Calculated properties

SOGGA11 run on Sn3Ge3Si2 (R3m) finished: D(E) averaged from about 0.2 eV below to about 0.2 eV above EF = 0.256 states/eV per atom
r²SCAN+SOC run on hexagonal diplatinum silicide finished: D(E) averaged from about 0.2 eV below to about 0.2 eV above EF = 0.202 states/eV per atom
rSCAN run on Ag4ZnCa (F-43m, no. 216), lattice parameters set to CaMgAg4 values finished: D(E) averaged from about 0.2 eV below to about 0.2 eV above EF = 0.466 states/eV per atom
AM05 run on AlCuNi2 (Pmmm, no. 47) finished: D(E) averaged from about 0.2 eV below to about 0.2 eV above EF = 0.353 states/eV per atom, mean carrier speed at the Fermi energy = 5.364 10⁵ m/s
MS-B86bl run on Hf6CNO (P312, no. 149), under uniaxial strain of -3% in the [1-100] direction finished: D(E) averaged from about 0.2 eV below to about 0.2 eV above EF = 0.664 states/eV per atom
r2SCAN run on Ni6GeSi2 (P-6), on the lattice of Pd6GeSi2 finished: D(E) averaged from about 0.2 eV below to about 0.2 eV above EF = 0.393 states/eV per atom
PBEsol run on Zn2RuLa3 (P4/mmm, no. 123), (001) plane strained biaxially by -1.6% finished: D(E) averaged from about 0.2 eV below to about 0.2 eV above EF = 1.013 states/eV per atom, strain energy per atom = 1.744 meV per atom, mean biaxial stress (tension positive) = -0.829 GPa
r2SCAN run on Y2Ge (R-3m, no. 166) finished: D(E) averaged from about 0.2 eV below to about 0.2 eV above EF = 0.794 states/eV per atom, mean carrier speed at the Fermi energy = 2.737 10⁵ m/s
HSE06 run on CuNiZr (I4mm, no. 107) (remark: doubtful: the k-mesh, or the interpolation on it, may be too coarse) finished: D(E) averaged from about 0.2 eV below to about 0.2 eV above EF = 0.337 states/eV per atom, mean carrier speed at the Fermi energy = 5.691 10⁵ m/s
vdW-DF-cx run on PtIrSi2 (Pmn2_1, no. 31) finished: D(E) averaged from about 0.2 eV below to about 0.2 eV above EF = 0.134 states/eV per atom
WC run on Ag3ScSr2 (P4/mmm, no. 123) finished: D(E) averaged from about 0.2 eV below to about 0.2 eV above EF = 0.786 states/eV per atom
HSEsol run on AgAuMgSr (R3m, no. 160) finished: D(E) averaged from about 0.2 eV below to about 0.2 eV above EF = 0.394 states/eV per atom, mean carrier speed at the Fermi energy = 8.255 10⁵ m/s
vdW-DF3-opt2 run on Ru3CoY2P4 (C222, no. 21) finished: D(E) averaged from about 0.2 eV below to about 0.2 eV above EF = 0.526 states/eV per atom
MS2 run on WC-type hafnium monosulfide finished: D(E) averaged from about 0.2 eV below to about 0.2 eV above EF = 0.061 states/eV per atom
TM run on V2TaSiC4 (P3m1, no. 156), (10-10) plane strained biaxially by +1% finished: D(E) averaged from about 0.2 eV below to about 0.2 eV above EF = 0.601 states/eV per atom
HSE06 run on hexagonal close-packed aluminum, under uniaxial strain of -1.6% in the [0001] direction (remark: doubtful: the k-mesh, or the interpolation on it, may be too coarse) finished: D(E) averaged from about 0.2 eV below to about 0.2 eV above EF = 0.364 states/eV per atom